At the GGA-PBE level, ScBSb2 in Cm shows an average Sb-site bond length (first coordination sphere) of 2.618 Å.